First-principles data

Formula & Symmetry & Case & measured & Functional & Result \\
\hline
P2 Pb1 Ru1 & R3m, rhombohedral & at 8 GPa & - & PBEsol & lattice constant a 3.822 Å; lattice constant c 19.10 Å; density 7.633 g/cm³; mean distance to the nearest neighbour 2.301 Å; shortest distance from P to its first shell of neighbours 2.203 Å; longest distance from P to its first shell of neighbours 2.221 Å \\
Ga1 N4 Sc2 Y1 & C2/m, monoclinic & -2.4% uniaxial strain along [001] & - & PBEsol & lattice constant a 10.29 Å; lattice constant b 4.557 Å; lattice constant c 8.783 Å; density 5.434 g/cm³; mean distance to the nearest neighbour 2.134 Å; shortest distance from N to its first shell of neighbours 2.073 Å \\
Mg2CrMoO8 & Amm2 & -1.5% uniaxial strain along [100] & - & PBEsol & lattice constant a 6.266 Å; lattice constant b 5.634 Å; lattice constant c 8.479 Å; density 3.600 g/cm³; mean distance to the nearest neighbour 1.754 Å; shortest distance from O to its first shell of neighbours 1.615 Å \\
O6 Pb1 Sr2 Zr1 & Pmm2, orthorhombic & at 6 GPa & - & PBEsol & lattice constant a 4.103 Å; lattice constant b 8.225 Å; lattice constant c 4.179 Å; density 6.708 g/cm³; mean distance to the nearest neighbour 2.154 Å; mean distance from the Pb site to its 6 nearest neighbours 2.089 Å \\
Cl6 Cs1 Pt1 Rb1 & F$\bar{4}$3m, cubic & at 6 GPa & - & PBE & lattice constant a 9.517 Å; density 4.825 g/cm³; mean distance to the nearest neighbour 2.559 Å; shortest distance from Cs to its first shell of neighbours 3.365 Å; longest distance from Cs to its first shell of neighbours 3.365 Å; change in volume -23.25 % \\
Cr1 N2 Ti1 & P4/mmm, tetragonal & +3.6% uniaxial strain along [001] & - & PBEsol & lattice constant a 2.924 Å; lattice constant c 4.281 Å; density 5.800 g/cm³; mean distance to the nearest neighbour 2.068 Å; shortest distance from Ti to its first shell of neighbours 2.068 Å; longest distance from Ti to its first shell of neighbours 2.140 Å \\
ordered Sc$_{0.5}$In$_{0.5}$N & P4/mmm, tetragonal & -1% uniaxial strain along [001] & - & LDA & lattice constant a 3.196 Å; lattice constant c 4.515 Å; density 6.764 g/cm³; mean distance to the nearest neighbour 2.257 Å; shortest distance from N to its first shell of neighbours 2.257 Å; longest distance from N to its first shell of neighbours 2.260 Å \\
Ge5 Si7 & P3m1, trigonal & - & - & PBE & lattice constant a 3.952 Å; lattice constant c 19.36 Å; density 3.550 g/cm³; mean distance to the nearest neighbour 2.403 Å \\
Cd2TiSnO6 & R3 & - & - & r²SCAN & lattice constant a 5.387 Å; lattice constant c 14.96 Å; density 6.458 g/cm³; mean distance to the nearest neighbour 2.029 Å; shortest distance from O to its first shell of neighbours 1.919 Å; longest distance from O to its first shell of neighbours 2.402 Å \\
Cd1 Mg1 S4 Sn2 & Cmmm, orthorhombic & at 2 GPa & - & r²SCAN & lattice constant a 7.848 Å; lattice constant b 11.05 Å; lattice constant c 3.905 Å; density 4.926 g/cm³; mean distance to the nearest neighbour 2.733 Å; shortest distance from Sn to its first shell of neighbours 2.764 Å \\
As1 Ga3 In1 N3 & P3m1, trigonal & - & - & PBE & lattice constant a 3.496 Å; lattice constant c 11.72 Å; density 5.901 g/cm³; mean distance to the nearest neighbour 2.069 Å \\
ordered NbAs$_{0.5}$P$_{0.5}$ & Imm2, orthorhombic & - & - & PBE & lattice constant a 3.384 Å; lattice constant b 3.432 Å; lattice constant c 11.59 Å; density 7.197 g/cm³; mean distance to the nearest neighbour 2.565 Å; shortest distance from P to its first shell of neighbours 2.537 Å \\
Fe2 Ni2 Pd3 Pt1 & Pmm2, orthorhombic & -0.8% biaxial strain in the (001) plane & - & PBEsol & lattice constant a 3.687 Å; lattice constant b 3.722 Å; lattice constant c 7.517 Å; density 11.97 g/cm³; mean distance to the nearest neighbour 2.579 Å; shortest distance from Pd to its first shell of neighbours 2.536 Å \\
ordered Si$_{0.5}$Ge$_{0.5}$ & P3m1, trigonal & -1.5% uniaxial strain along [1-100] & - & PBE & lattice constant a 3.922 Å; lattice constant c 13.01 Å; density 3.826 g/cm³; mean distance to the nearest neighbour 2.396 Å; shortest distance from Si to its first shell of neighbours 2.357 Å; longest distance from Si to its first shell of neighbours 2.443 Å \\
SnGe2Si5 & P3m1 & at 2 GPa & - & r²SCAN & lattice constant a 3.933 Å; lattice constant c 13.02 Å; density 3.850 g/cm³; mean distance to the nearest neighbour 2.389 Å; shortest distance from Si to its first shell of neighbours 2.340 Å; longest distance from Si to its first shell of neighbours 2.579 Å \\
Sr2ZrTiO6 & P4/mmm & - & - & PBE & lattice constant a 5.725 Å; lattice constant c 4.085 Å; density 5.089 g/cm³; mean distance to the nearest neighbour 2.166 Å \\
Bi1 Li2 Nb1 O6 & Amm2, orthorhombic & +1.5% uniaxial strain along [010] & - & PBE & lattice constant a 5.883 Å; lattice constant b 6.878 Å; lattice constant c 7.652 Å; density 4.417 g/cm³; mean distance to the nearest neighbour 1.938 Å; shortest distance from Nb to its first shell of neighbours 1.789 Å \\
Te2MoO9 & P4/mmm & at 7.5 GPa & - & PBE & lattice constant a 3.775 Å; lattice constant c 11.32 Å; density 5.096 g/cm³; mean distance to the nearest neighbour 1.884 Å; shortest distance from Te to its first shell of neighbours 1.887 Å; longest distance from Te to its first shell of neighbours 1.900 Å \\
Al2 Co1 Cu1 & P4/mmm, tetragonal & +2.4% uniaxial strain along [110] & - & PBEsol & lattice constant a 2.883 Å; lattice constant c 5.851 Å; density 6.024 g/cm³; mean distance to the nearest neighbour 2.471 Å; shortest distance from Co to its first shell of neighbours 2.446 Å; longest distance from Co to its first shell of neighbours 2.477 Å \\
Ag1 La1 O7 Ta2 & I$\bar{4}$m2, tetragonal & +2% uniaxial strain along [110] & - & PBE & lattice constant a 3.947 Å; lattice constant c 21.54 Å; density 7.135 g/cm³; mean distance to the nearest neighbour 2.055 Å; shortest distance from O to its first shell of neighbours 1.811 Å; longest distance from O to its first shell of neighbours 2.238 Å \\
Cu9 Ni1 Pt2 & P4/mmm, tetragonal & - & - & LDA & lattice constant a 3.610 Å; lattice constant c 10.68 Å; density 12.18 g/cm³; mean distance to the nearest neighbour 2.505 Å; shortest distance from Ni to its first shell of neighbours 2.458 Å; longest distance from Ni to its first shell of neighbours 2.553 Å \\
dolomite-type MgCdC2O6 & R-3 & - & a = 4.777, c = 15.641 Å (dolomite type) & PBE & lattice constant a 4.846 Å; lattice constant c 15.85 Å; density 3.967 g/cm³; mean distance to the nearest neighbour 1.485 Å \\
Al1 O3 Sc1 & R$\bar{3}$c, rhombohedral & - & Al1 O3 Sc1 (perovskite, Pnma): density = 4.28 g/cm³ & r²SCAN & lattice constant a 5.118 Å; lattice constant c 12.45 Å; density 4.230 g/cm³; mean distance to the nearest neighbour 1.911 Å; shortest distance from Al to another atom 1.882 Å \\
ordered Sn$_{0.75}$Ge$_{0.25}$O$_2$ & C2/m, monoclinic & +1% biaxial strain in the (001) plane & - & PBEsol & lattice constant a 9.405 Å; lattice constant b 6.340 Å; lattice constant c 4.652 Å; density 6.665 g/cm³; mean distance to the nearest neighbour 1.974 Å; shortest distance from Ge to its first shell of neighbours 1.931 Å \\